## tetragonal NiCo₂W in I-4m2, No. 119, neutral cobalt on the tungsten site (Co_W), relative to the pure elements, supercell of 36 atoms
PET-OMat-S (machine-learned potential) results
defect formation energy: 0.7 eV

## tetragonal Pd₉Nb₂Y in P4/mmm, No. 123, neutral niobium on the palladium site (Nb_Pd) (site 3 of 4), relative to the pure elements, supercell of 24 atoms
optB88-vdW results
remark: doubtful: it includes the strain energy of another functional's geometry
defect formation energy: 0.1 eV